Computed values

At the transition-state theory on r2SCAN+rVV10 level, the reaction Si(OH)(OtBu)3 → C12H27O4Si* + H* (by O-H scission; Si(OH)(OtBu)3 = tris(tert-butoxy)(hydroxy)silane) on pristine Cu(111) (1.48 nm² cell, gas at 10 Pa) (remark: this method missed its lab check on sticking probabilities) shows an activation energy for reaction out of the adsorbed state from the Arrhenius equation at 250 °C of 0.71 eV, a log10 of the first-order pre-exponential factor for reaction of the adsorbed species in s⁻¹ at 250 °C of 12.7, a log10(k/s⁻¹) from the adsorbed state at 250 °C of 5.9, a base-10 logarithm of the reverse rate coefficient in s⁻¹ at 250 °C of -0.1 and a log10 of the reactive sticking coefficient at 250 °C of -0.5.
According to transition-state theory on r2SCAN+rVV10, the reaction [C6H13S]* + Mo(CO)6 → [C6H13S]Mo(CO)5* + CO at a full inhibitor layer of hexanethiol (bound by HexSH → C6H13S* + ½ H2; 5.6 per nm²) on bare TiN(100) (1.78 nm² cell, gas at 10 Pa) (remark: not checked against measurements; from a constrained structure, not a true saddle; its electronic state is in doubt; with estimated vibrations) has an activation energy for reaction out of the adsorbed state from the Arrhenius equation at 250 °C of 5.80 eV, a log10 of the first-order pre-exponential factor for reaction of the adsorbed species in s⁻¹ at 250 °C of 10.6 and a log10(k/s⁻¹) from the adsorbed state at 250 °C of -45.2.
At the HSE06-D3(BJ)//r2SCAN+rVV10 level, H2O adsorbed on a full inhibitor layer of 2,2,6,6-tetramethyl-3,5-heptanedione (enol) (bound by Hthd + NH2* → C11H19O2* + NH3; 1.7 per nm²) on NH2/NH-terminated amorphous Si3N4 (4.3 NH2/nm², 4.3 NH/nm²) (1.16 nm² cell) (remark: r2SCAN+rVV10 missed its lab check on layers' densities and losses; one patch of a glass that a learned potential made; the slab has a lower form) shows a molecular adsorption energy (negative if bound) of -0.28 eV.
According to transition-state theory on rev-vdW-DF2//r2SCAN+rVV10, HfCl4 adsorbed on a full inhibitor layer of (dimethylamino)dimethyl(octyl)silane (bound by SiMe2(nOct)(NMe2) → SiC12H28N* + ½ H2; 1.9 per nm²), less one molecule per cell, on pristine Ru(0001) (1.57 nm² cell) (remark: not checked against measurements; it binds more strongly between the inhibitors; the reference layer relaxed to a lower form; with estimated vibrations) has a decadic logarithm of the molecular desorption rate constant in s⁻¹ at 150 °C of 12.9.
According to transition-state theory on ωB97M-V//r2SCAN+rVV10, dicarbonyl(cyclopentadienyl)(ethyl)ruthenium adsorbed on a full inhibitor layer of acetic acid (bound by AcOH + OH* → C2H3O2* + H2O; 3.4 per nm²), less one molecule per cell, on amorphous SiO2 with 4.1 OH per 100 Å² of surface (1.45 nm² cell, gas at 10 Pa) (remark: not checked against measurements; one patch of a glass that a learned potential made; the slab has a lower form; with estimated vibrations) has a common logarithm of the fraction of sites occupied by the intact molecule at equilibrium at 250 °C, disregarding reactions of -7.2.
At the transition-state theory on rev-vdW-DF2//r2SCAN+rVV10 level, the reaction Mo(PhEt)2 → Mo(PhEt)* + PhEt (Mo(PhEt)2 = bis(ethylbenzene)molybdenum) on chlorinated monoclinic HfO2(-111), with 2.3 terminal Cl and 6.9 bridging Cl per nm² (1.31 nm² cell, gas at 10 Pa) (remark: this method missed its lab check on sticking probabilities; a lower path may exist; a spin crossing wasn't calculated; includes the strain of a crowded layer; the saddle may be that of another motion) shows a base-10 logarithm of the reverse rate coefficient in s⁻¹ at 250 °C of 7.1 and a log10 of the reactive sticking coefficient at 250 °C of -14.3.
According to HSE06-D3(BJ)//r2SCAN+rVV10, H2 adsorbed on Si(100)-(2×1), with one H on each dimer atom, carrying the product of Mo(PhEt)2 → Mo(PhEt)* + PhEt (with further changes of bonds) (1.18 nm² cell) (remark: not checked against measurements; the precursor's own reaction is doubtful) has a molecular adsorption energy (negative if bound) of -0.10 eV.
According to transition-state theory on ωB97M-V//r2SCAN+rVV10, H2 adsorbed on a full inhibitor layer of acetic acid (bound by AcOH + OH* → C2H3O2* + H2O; 3.4 per nm²) on amorphous WO3 with 4.1 × 10¹⁴ OH/cm² (model of W native oxide) (1.46 nm² cell, gas at 10 Pa) (remark: r2SCAN+rVV10 missed its lab check on layers' densities and losses; one patch of a glass that a learned potential made; the reference surface relaxed to a lower form) has a common logarithm of the fraction of sites occupied by the intact molecule at equilibrium at 250 °C, disregarding reactions of -7.1.
According to rev-vdW-DF2//r2SCAN+rVV10, tris(methylcyclopentadienyl)yttrium adsorbed on a full inhibitor layer of (dimethylamino)trimethylsilane (bound by SiMe3(NMe2) → SiC5H14N* + ½ H2; 2.0 per nm²), less one molecule per cell, on pristine W(110) (1.48 nm² cell) (remark: not checked against measurements) has a molecular adsorption energy (negative if bound) of -2.22 eV.
According to optB88-vdW//r2SCAN+rVV10, the reaction MoO2Cl2 → MoO2Cl* + Cl* at a full inhibitor layer of acetylacetone (enol) (bound by Hacac + OH* → C5H7O2* + H2O; 2.8 per nm²) on wurtzite CoO(0001) with 5.7 bridging OH per nm² (a model of cobalt's native oxide) (1.40 nm² cell) (remark: not checked against measurements; a lower path may exist; from a constrained structure, not a true saddle; its electronic state is in doubt; the top may be a constrained point on the way into the layer; this method nearly closes the oxide's gap) has a transition-state energy relative to the separated reactants of -0.80 eV and a transition-state energy difference between the inhibited and uninhibited surfaces (inhibited − uninhibited, each at its best site) of 1.47 eV.
At the transition-state theory on r2SCAN+rVV10 level, MoF6 adsorbed on a full inhibitor layer of butylphosphonic acid (bound by BuPO3H2 → PC4H10O3* + ½ H2; 5.9 per nm²) on bare Mo(110) (1.54 nm² cell) (remark: not checked against measurements; each molecule is taken to wait as the bound ion; the adsorbed precursor is ionized, so this holds only at about one per cell; with estimated vibrations) shows an Arrhenius Ea for molecular desorption at 400 °C of 1.37 eV, a log10(A_des / s⁻¹) for molecular desorption at 400 °C of 15.3, a decadic logarithm of the molecular desorption rate constant in s⁻¹ at 250 °C of 2.1, a decadic logarithm of the molecular desorption rate constant in s⁻¹ at 400 °C of 5.0 and a decadic logarithm of the molecular desorption rate constant in s⁻¹ at 550 °C of 6.9.